We ran DFT-HSE06 on an As vacancy near the interface of Al2O3 on In0.5Ga0.5As(110) (0.6 Å into the In0.5Ga0.5As from interface 1, the upper (110) face of In0.5Ga0.5As against Al2O3, at a site bonded to 1 Al + 2 Ga + 1 In) (remark: one site in one model; includes a wider rearrangement of the stack; not converged with the cell's size; this method missed its lab check) and found that its E_t − E_v (+1/-1), In0.5Ga0.5As is 0.36 eV, its depth of the (+1/-1) level below the In0.5Ga0.5As conduction band minimum is 0.16 eV, its thermodynamic charge-state transition energy (+1/-1) measured from the valence band top of amorphous Al2O3 is 4.46 eV and its (+1/-1) charge transition level below the CBM of amorphous Al2O3 is 0.98 eV.